Calculated properties

formula	symmetry	system	theory	remark	result
bcc V	-	grain-boundary-free, perfectly rough surfaces (p = 0), orientationally averaged	r2SCAN + a Boltzmann size-effect model	the mean free path is too short for Boltzmann transport to be reliable	thin-film resistivity at 295 K (5 nm thick) 32.8 μΩ cm; thin-film resistivity at 295 K (10 nm thick) 31.0 μΩ cm; thin-film resistivity at 295 K (20 nm thick) 30.2 μΩ cm; thin-film resistivity at 295 K (50 nm thick) 29.8 μΩ cm
intermetallic Al8Mo3	C2/m	(101) single crystal, transport along [010], fully diffuse surface scattering (p = 0)	r2SCAN + a Boltzmann size-effect model	not checked against measurements; its bulk resistivity comes from a calculation that missed its lab check; it has a gap in HSE06, so may be no metal	thin-film resistivity at 295 K (5 nm thick) 1430 μΩ cm; thin-film resistivity at 295 K (10 nm thick) 996 μΩ cm; thin-film resistivity at 295 K (20 nm thick) 724 μΩ cm
Heusler Pd2ScAl	Fm-3m	grain-boundary-free, perfectly rough surfaces (p = 0), orientationally averaged	r2SCAN + SOC + a Boltzmann size-effect model	not checked against measurements; its bulk resistivity comes from a calculation that missed its lab check; the lattice has imaginary phonons at 295 K in one or more functionals	thin-film resistivity at 295 K (5 nm thick) 32.9 μΩ cm; thin-film resistivity at 295 K (10 nm thick) 27.0 μΩ cm; thin-film resistivity at 295 K (20 nm thick) 24.2 μΩ cm; thin-film resistivity at 295 K (50 nm thick) 22.6 μΩ cm
rock-salt SnP	-	(110) single crystal, transport along [1-10], fully diffuse surface scattering (p = 0)	r2SCAN + a Boltzmann size-effect model	not checked against measurements; its bulk resistivity comes from a calculation that missed its lab check	thin-film resistivity at 295 K (5 nm thick) 23.9 μΩ cm; thin-film resistivity at 295 K (10 nm thick) 16.3 μΩ cm; thin-film resistivity at 295 K (20 nm thick) 12.4 μΩ cm
B27-TiB	-	(011) single crystal, in-plane transport perpendicular to [01-1], fully diffuse surface scattering (p = 0)	r2SCAN + a Boltzmann size-effect model	not checked against measurements; its bulk resistivity comes from a calculation that missed its lab check	thin-film resistivity at 295 K (5 nm thick) 47.8 μΩ cm; thin-film resistivity at 295 K (10 nm thick) 36.8 μΩ cm; thin-film resistivity at 295 K (20 nm thick) 31.0 μΩ cm
fluorite-type AuAl2	-	(110) single crystal, transport along [1-10], fully diffuse surface scattering (p = 0)	r2SCAN + a Boltzmann size-effect model	not checked against measurements; its bulk resistivity comes from a calculation that missed its lab check	thin-film resistivity at 295 K (5 nm thick) 12.0 μΩ cm; thin-film resistivity at 295 K (10 nm thick) 9.43 μΩ cm; thin-film resistivity at 295 K (20 nm thick) 7.80 μΩ cm
Os	P63/mmc	averaged over orientations, single crystal with fully diffuse surfaces	RPBE + a Boltzmann size-effect model	-	thin-film resistivity at 295 K (5 nm thick) 13.9 μΩ cm; thin-film resistivity at 295 K (10 nm thick) 10.9 μΩ cm; thin-film resistivity at 295 K (20 nm thick) 9.40 μΩ cm; thin-film resistivity at 295 K (50 nm thick) 8.54 μΩ cm
Pd2Be	I4/mmm	(110) top surface, current along [1-10], single crystal with fully diffuse surfaces	r2SCAN + a Boltzmann size-effect model	not checked against measurements; its bulk resistivity comes from a calculation that missed its lab check	thin-film resistivity at 295 K (5 nm thick) 11.1 μΩ cm; thin-film resistivity at 295 K (10 nm thick) 7.70 μΩ cm; thin-film resistivity at 295 K (20 nm thick) 5.61 μΩ cm
CaRh2Ge2 (calcium rhodium germanide)	I4/mmm	grain-boundary-free, perfectly rough surfaces (p = 0), orientationally averaged	r2SCAN + SOC + a Boltzmann size-effect model	not checked against measurements; its bulk resistivity comes from a calculation that missed its lab check	thin-film resistivity at 295 K (5 nm thick) 32.2 μΩ cm; thin-film resistivity at 295 K (10 nm thick) 23.6 μΩ cm; thin-film resistivity at 295 K (20 nm thick) 18.9 μΩ cm; thin-film resistivity at 295 K (50 nm thick) 15.9 μΩ cm
β-ZrSi	-	(110) single crystal, transport along [001], fully diffuse surface scattering (p = 0)	r2SCAN + a Boltzmann size-effect model	not checked against measurements; its bulk resistivity comes from a calculation that missed its lab check	thin-film resistivity at 295 K (5 nm thick) 32.7 μΩ cm; thin-film resistivity at 295 K (10 nm thick) 22.6 μΩ cm; thin-film resistivity at 295 K (20 nm thick) 16.9 μΩ cm
LuCd2	P6/mmm	(0001) top surface, current in that plane and perpendicular to [11-20], single crystal with fully diffuse surfaces	PBEsol + a Boltzmann size-effect model	not checked against measurements; its bulk resistivity comes from a calculation that missed its lab check; the phonons aren't converged; the lattice has imaginary phonons at 295 K in one or more functionals	thin-film resistivity at 295 K (5 nm thick) 27.6 μΩ cm; thin-film resistivity at 295 K (10 nm thick) 22.7 μΩ cm; thin-film resistivity at 295 K (20 nm thick) 20.1 μΩ cm
D8m W5Si3	-	(111) single crystal, in-plane transport perpendicular to [10-1], fully diffuse surface scattering (p = 0)	r2SCAN + a Boltzmann size-effect model	not checked against measurements; its bulk resistivity comes from a calculation that missed its lab check	thin-film resistivity at 295 K (5 nm thick) 60.7 μΩ cm; thin-film resistivity at 295 K (10 nm thick) 53.1 μΩ cm; thin-film resistivity at 295 K (20 nm thick) 49.4 μΩ cm
MgNiGe	Pnma	averaged over orientations, single crystal with fully diffuse surfaces	r2SCAN + a Boltzmann size-effect model	not checked against measurements; its bulk resistivity comes from a calculation that missed its lab check	thin-film resistivity at 295 K (5 nm thick) 36.9 μΩ cm; thin-film resistivity at 295 K (10 nm thick) 28.8 μΩ cm; thin-film resistivity at 295 K (20 nm thick) 24.4 μΩ cm; thin-film resistivity at 295 K (50 nm thick) 21.8 μΩ cm
YCu2Si2	I4/mmm	(100) top surface, current in that plane and perpendicular to [010], single crystal with fully diffuse surfaces	r2SCAN + a Boltzmann size-effect model	not checked against measurements; its bulk resistivity comes from a calculation that missed its lab check	thin-film resistivity at 295 K (5 nm thick) 22.3 μΩ cm; thin-film resistivity at 295 K (10 nm thick) 16.3 μΩ cm; thin-film resistivity at 295 K (20 nm thick) 13.0 μΩ cm
D022 NbPd3	-	(101) single crystal, transport along [010], fully diffuse surface scattering (p = 0)	r2SCAN + a Boltzmann size-effect model	not checked against measurements; its bulk resistivity comes from a calculation that missed its lab check	thin-film resistivity at 295 K (5 nm thick) 20.0 μΩ cm; thin-film resistivity at 295 K (10 nm thick) 16.0 μΩ cm; thin-film resistivity at 295 K (20 nm thick) 13.7 μΩ cm
intermetallic Pt2CdZn	P4/mmm	grain-boundary-free, perfectly rough surfaces (p = 0), orientationally averaged	PBEsol + a Boltzmann size-effect model	not checked against measurements; its bulk resistivity comes from a calculation that missed its lab check	thin-film resistivity at 295 K (5 nm thick) 12.8 μΩ cm; thin-film resistivity at 295 K (10 nm thick) 8.49 μΩ cm; thin-film resistivity at 295 K (20 nm thick) 6.05 μΩ cm; thin-film resistivity at 295 K (50 nm thick) 4.40 μΩ cm